[r2SCAN+rVV10] strontium zirconium oxide Sr2Zr7O16 in R-3, No. 148: ΔH_f = -3.7 eV per atom
[r2SCANh] terbium silver telluride TbAgTe2 in P-42_1m, No. 113: high-frequency relative permittivity = 9.00, lowest zone-center optical phonon frequency = 40 cm-1, top of the phonon spectrum at Γ with the LO–TO correction applied = 168 cm-1